Calculated properties

Within MACE-MPA-0+D3(BJ) (machine-learned potential), a neutral vacancy on the Te sublattice (site 4 of 6) in monoclinic BiSb<sub>3</sub>Te<sub>6</sub> in Cm, #8 (30-atom supercell, referenced to the pure elements) is found to have a formation energy of 1.41 eV.

monoclinic Si<sub>5</sub>C<sub>3</sub>Ge<sub>2</sub> in C2, #5 was studied in DFT (r2SCAN), where its calculated maximum gap around the Fermi energy equals 0.772 eV and its calculated energy of the lowest unoccupied state relative to the highest occupied state equals 0.772 eV.

Within DFT (PBEsol), rhombohedral Pb<sub>2</sub>CGe in R3m, #160 is found to have a DOS near E<sub>F</sub> (about ±0.2 eV) of 0.258 states/eV per atom and a Fermi-surface average of v<sub>F</sub> of 5.714 10⁵ m/s.

monoclinic Sn<sub>3</sub>S<sub>2</sub>Se<sub>4</sub> in Cm, #8 was studied in optB88-vdW (remark: doubtful), where its CBM effective mass equals 0.30 m0.

Within rev-vdW-DF2, tetragonal MgZnCl<sub>4</sub> in P-4m2, #115 is found to have a calculated maximum gap around the Fermi energy of 3.976 eV and a calculated energy of the lowest unoccupied state relative to the highest occupied state of 3.976 eV.

Within DFT-LDA, a substitutional Si impurity at the Ga site (site 3 of 4) in trigonal Ga<sub>4</sub>TeSe<sub>2</sub>S in P3m1, #156 (substituted fraction x = 1/16) (remark: doubtful) is found to have a net spin magnetization integrated over the cell of 0.000 μ_B and a maximum spin magnetic moment on a single atom of 0.000 μ_B.

A neutral vacancy on the Hf sublattice (site 2 of 2) in tetragonal Hf<sub>2</sub>GeSiO<sub>8</sub> in I-4, #82 (24-atom supercell, referenced to the pure elements) was studied in MACE-MPA-0 (machine-learned potential), where its formation energy equals 16.83 eV.

Within DFT-LDA, a neutral vacancy on the As sublattice (site 5 of 5) in monoclinic Ga<sub>4</sub>AlAs<sub>5</sub> in Cm, #8 (30 atoms/cell) is found to have a calculated maximum gap around the Fermi energy of 0.456 eV and a calculated energy of the lowest unoccupied state relative to the highest occupied state of 0.000 eV. Measurements on Al0.2Ga0.8As (alloy, F-43m) find a band gap of 1.76 eV (film, low temperature, -400 mV bias, photocurrent onset).

A (001)-cut slab of Ta<sub>2</sub>NbGe<sub>4</sub>Si<sub>2</sub> (roughly 13 angstroms thick, using the ordered phase's crystallographic axes) was studied in DFT (PBEsol), where its E<sub>vac</sub> − E<sub>F</sub> equals 4.38 eV.

Within rev-vdW-DF2, an atomically thin sheet of monoclinic SnSSe in C2/m, #12 (2-layer slab) is found to have an electron affinity (EA) of 5.48 eV.

a (111)-oriented γ′-TiNi<sub>3</sub> surface (t<sub>film</sub> = 4.1 Å) was studied in MACE-MPA-0 (machine-learned potential), where its γ<sub>surf</sub> equals 1.76 J m⁻².

C substituting for N (site 3 of 4) in Zn2SnGeN4 in Pc (12.5% C) was studied in DFT (PBE) (remark: doubtful: the moment doesn't fit the electron count, so bands are partly filled on this k-mesh), where its calculated maximum gap around the Fermi energy equals 0.534 eV and its calculated energy of the lowest unoccupied state relative to the highest occupied state equals 0.000 eV.